Computed values

crystal; symmetry; system; theory; remark; result
Pd2Al3; P-3m1; free-standing 1.05 nm thick (11-20) film, 5 atomic layers; RPBE on rescaled r2SCAN geometries; this method missed its lab check on elements' work functions; Φ 4.57 eV
In-Ga-Zn oxide (amorphous, 3:1:1 metal atomic ratio); -; "In atom (bonded to 5 O; 3.98 Å from the defect) at an O vacancy with one H 3.9 Å away (charge -1; as H on metal; the missing O was bonded to 2 In and 1 Zn; the metals nearest to the vacant site are Ga at 1.1 Å, Zn at 1.8 Å, Zn at 2.0 Å, In at 3.3 Å and Zn at 3.4 Å)"; HSE06 on r2SCAN geometries; "such values missed their lab check, which had only other elements; a learned potential made the glass; it may ionize in a larger cell; metals trap two of the electrons, and in HSE06 such forms are almost never as stable as charge +1; the sign means little, as η is near 1"; ¹¹⁵In C_Q -230 MHz